We ran r2SCAN+rVV10 on orthorhombic BaCeAgS3 (Cmcm) and found that its electron band mass is 1.00 mₑ.
When KTl2Cl4 (C2/m) is calculated with r2SCAN+rVV10, the electron band mass is 3.30 mₑ.
When rhombohedral Sr3Ir2O9 (R-3c) is calculated with DFT-r2SCAN, the electron band mass is 8.20 mₑ.
We ran r2SCAN+rVV10 on monoclinic C4H3AgN2O (P21/c) and found that its electron band mass is 2.40 mₑ.